Computed values

an m-Hf0.5Zr0.5O2 (110) slab in vacuum (P21/c, 8 cation layers) (Hf/Zr in alternate layers, double-sided adsorption, 1 NH3 per side, cell area 38 Å²) was studied in r²SCAN+rVV10 (remark: not checked against measurements; sensitive to the arrangement of H), where its spacing between cation layers 7 and 8 (counted from the face with the higher vacuum level) equals 1.276 Å.